First-principles data

r2SCAN+rVV10 gives perovskite BaTiO3 with 1 Sr for Ba and 1 Hf for Ti in 8 formula units (one quasi-random cell, stress-free, space group R3m, pseudocubic axes a ≤ b ≤ c) (remark: not checked against measurements; the cell is polar, so this may be a frozen ferroelectric's response; includes local shifts around the defects) an ionic polarisation (point-charge model, formal valences) of 20.4 μC cm⁻².

r2SCAN+rVV10 gives Ruddlesden-Popper Sr4Ti3O10 with 4 Ba for Sr in 2 formula units (lowest arrangement found, stress-free, space group Fmm2, the ideal Ruddlesden-Popper cell's axes a ≤ b) (remark: not checked against measurements; functionals disagree on whether it's polar; the cell is polar, so this may be a frozen ferroelectric's response; includes local shifts around the defects) an ionic polarisation (point-charge model, formal valences) of 8.2 μC cm⁻².

PBEsol gives Ba-doped Sr5Ti4O13 (Ruddlesden-Popper phase, 4 Sr replaced per 2 formula units) (lowest arrangement found, stress-free, space group Fmm2, the ideal Ruddlesden-Popper cell's axes a ≤ b) (remark: not checked against measurements; functionals disagree on how polar it is; the cell is polar, so this may be a frozen ferroelectric's response; includes local shifts around the defects) an ionic polarisation (point-charge model, formal valences) of 9.1 μC cm⁻².

r2SCAN+rVV10 predicts that perovskite BaTiO3 with 2 K on the Ba site and 2 Nb on the Ti site in 8 formula units (single SQS realization, lattice and atoms fully relaxed at zero pressure, Cm, axes apc ≤ bpc ≤ cpc) (remark: not checked against measurements; the cell is polar, so this may be a frozen ferroelectric's response; includes local shifts around the defects) has an ionic polarisation (point-charge model, formal valences) of 19.8 μC cm⁻².

PBEsol gives perovskite-type CaTiO3 in which sodium replaces 4 of the calcium atoms and tantalum replaces 4 of the titanium atoms in 8 formula units (P1, one SQS, σij = 0, pseudocubic frame with a ≤ b ≤ c) (remark: not checked against measurements; the perovskite cell's tilts and polarity may come from its cation order; the cell is polar, so this may be a frozen ferroelectric's response; includes local shifts around the defects) an ionic polarisation (point-charge model, formal valences) of 9.2 μC cm⁻².

LDA gives rutile TiO2 codoped with 1 La_Ti and 1 Sb_Ti per 16 f.u. (energetically most favorable arrangement found, stress-free (P1), referred to the ideal rutile cell with a ≤ b) (remark: not checked against measurements; the rutile cell is partly reconstructed; the rutile cell can't hold a distortion that may lower it; the cell is polar, so this may be a frozen ferroelectric's response; undoped rutile TiO2 comes out much too soft; includes local shifts around the defects) an ionic polarisation (point-charge model, formal valences) of 12.2 μC cm⁻².

LDA gives (Gd, Ta) co-doped anatase TiO2 (1 Gd_Ti + 1 Ta_Ti in 16 f.u.) (stress-free P1 structure, lowest-energy arrangement identified, parent anatase axes, a ≤ b) (remark: not checked against measurements; the cell is polar, so this may be a frozen ferroelectric's response; includes local shifts around the defects) an ionic polarisation (point-charge model, formal valences) of 3.2 μC cm⁻².

PBEsol predicts that anatase TiO2 co-doped with 1 La substituting for Ti and 1 interstitial Li per 16 formula units (stress-free P1 structure, lowest-energy arrangement identified, parent anatase axes, a ≤ b) (remark: not checked against measurements; the cell is polar, so this may be a frozen ferroelectric's response; includes local shifts around the defects) has an ionic polarisation (point-charge model, formal valences) of 3.6 μC cm⁻².

LDA predicts that rutile-phase TiO2 containing 1 W in place of Ti and 2 N in place of O per 16 formula units (putative ground state (lowest found), stress-free, Fmm2, axes of the ideal rutile cell, a ≤ b) (remark: not checked against measurements; the cell is polar, so this may be a frozen ferroelectric's response; undoped rutile TiO2 comes out much too soft; includes local shifts around the defects) has an ionic polarisation (point-charge model, formal valences) of 11.4 μC cm⁻².

PBEsol gives rutile TiO2 codoped with 3 Ta_Ti and 1 Li_Ti per 16 f.u. (lowest-energy configuration found, relaxed to zero stress, space group Cm, parent rutile axes with a ≤ b) (remark: not checked against measurements; the rutile cell can't hold a distortion that may lower it; functionals disagree on how polar it is; the cell is polar, so this may be a frozen ferroelectric's response; undoped rutile TiO2 comes out much too soft; includes local shifts around the defects) an ionic polarisation (point-charge model, formal valences) of 6.8 μC cm⁻².

LDA gives rutile TiO2 codoped with 1 Bi_Ti and 1 Ta_Ti per 16 f.u. (energetically most favorable arrangement found, stress-free (C2), referred to the ideal rutile cell with a ≤ b) (remark: not checked against measurements; the rutile cell can't hold a distortion that may lower it; functionals disagree on how polar it is; the cell is polar, so this may be a frozen ferroelectric's response; undoped rutile TiO2 comes out much too soft; includes local shifts around the defects) an ionic polarisation (point-charge model, formal valences) of 3.7 μC cm⁻².

r2SCAN+rVV10 predicts that a rutile TiO2 supercell (8 formula units) containing 1 oxygen vacancy and 2 Y substituting for Ti (most stable candidate in the search, (101) layer of P1 symmetry locked in plane to the MoO2 lattice, rutile prototype axes) (remark: not checked against measurements; the film keeps a shear from its dopants' order; undoped rutile TiO2 comes out much too soft; includes local shifts around the defects) has an ionic polarisation (point-charge model, formal valences) of 10.4 μC cm⁻².

PBEsol predicts that the 8-formula-unit perovskite SrZrO3 cell containing 1 La and 1 Na in place of Sr atoms (unstressed, most stable arrangement identified, Pm space group, pseudo-cubic notation with a ≤ b ≤ c) (remark: not checked against measurements; the cell is polar, so this may be a frozen ferroelectric's response; includes local shifts around the defects) has an ionic polarisation (point-charge model, formal valences) of 6.5 μC cm⁻².

r2SCAN+rVV10 gives perovskite-type SrTiO3 in which barium replaces 4 of the strontium atoms in 8 formula units (one quasi-random cell, (110) film at 0% biaxial strain, space group Cc, pseudocubic axes a ≤ b) (remark: not checked against measurements; for one orientation of the dopants; the cell is polar, so this may be a frozen ferroelectric's response; omits the quantum motion that keeps real SrTiO3 non-polar; includes local shifts around the defects) an ionic polarisation (point-charge model, formal valences) of 18.2 μC cm⁻².

PBEsol predicts that a rutile TiO2 supercell (8 formula units) containing 1 oxygen vacancy and 2 Sc substituting for Ti (most stable candidate in the search, (101) layer of P1 symmetry locked in plane to the IrO2 lattice, rutile prototype axes) (remark: not checked against measurements; the film keeps a shear from its dopants' order; undoped rutile TiO2 comes out much too soft; includes local shifts around the defects) has an ionic polarisation (point-charge model, formal valences) of 7.6 μC cm⁻².

LDA predicts that rutile TiO2 with 1 In for Ti and 1 F for O in 16 formula units (lowest arrangement found, stress-free, space group Cm, the ideal rutile cell's axes a ≤ b) (remark: not checked against measurements; functionals disagree on how polar it is; the cell is polar, so this may be a frozen ferroelectric's response; undoped rutile TiO2 comes out much too soft; includes local shifts around the defects) has an ionic polarisation (point-charge model, formal valences) of 4.6 μC cm⁻².